Simulation summary

| Crystal | Space group | System | Functional | Remark | Average electron effective mass [m0] |
|---|---|---|---|---|---|
| strontium lanthanum gallate | I4mm | -1.5% biaxial strain in the (110) plane | GGA-PBEsol | - | 0.63 |
| SnSiO4 | P2 | - | GGA-PBE | - | 0.47 |
| In2GeSiO7 | Cm | - | GGA-PBEsol | - | 0.29 |
| In2Al2S5O | C2 | +2% uniaxial strain along [100], other dimensions held | r²SCAN | - | 0.17 |
| indium scandium gallium nitride In2Sc4GaN7 | Imm2 | - | GGA-PBE | - | 0.36 |
| magnesium zinc oxide MgZn7O8 | R3m | -1.5% biaxial strain in the (10-10) plane, other dimensions held | LDA | - | 0.15 |
| BaSrHfZrO6 | F-43m | on the lattice of BaSrHfTiO6 | GGA-PBE | - | 0.47 |
| Sn2BiTaO6 | Fm-3m | - | r²SCAN | - | 0.32 |
| WMoS2Te2 | Cm | +1.5% biaxial strain in the (100) plane, other dimensions held | r²SCAN+D3(BJ) | - | 0.55 |
| strontium calcium hafnium oxide SrCaHf2O6 | P4/mmm | - | LDA | - | 0.47 |
| yttrium scandium aluminum nitride YScAlN3 | Imm2 | at 4 GPa | BLYP | doubtful | 0.33 |
| tin nitride | P31c | - | r²SCAN | - | 0.12 |